Computed values

[B3LYP-D4/C-PCM] TS3 for Ga–P cleavage by HF in the GaP cluster model Ga(OH)2(H2O)-PH2 in aqueous solution, no further explicit waters, etchant at 1 mol/L, a path on which the metal first binds the new group; at this point: Ga-P breaks: r(Ga–P_leaving) = 3.748 Å, magnitude of the imaginary wavenumber = 41 cm^-1
[B3LYP-D4/C-PCM] second transition structure for H2O2 oxidation of the Ga-P bond in water, Ga(OH)2(H2O)-PH2 cluster representing GaP, 2 further explicit waters, etchant at 1 mol/L, multistep oxidation; at this point: 2 H transfers: r(Ga–P_leaving) = 2.369 Å, magnitude of the imaginary wavenumber = 1160 cm^-1
[B3LYP-D4/C-PCM] first transition state in the aqueous oxidation of the Ga-P bond of Ga(OH)2(H2O)-PH2 (a cluster model of GaP) by HO2⁻, 3 further explicit waters, etchant at 1 mol/L, multistep oxidation; at this point: P-O forms, O-O breaks and 2 H transfers: r(Ga–P_leaving) = 2.367 Å, magnitude of the imaginary wavenumber = 524 cm^-1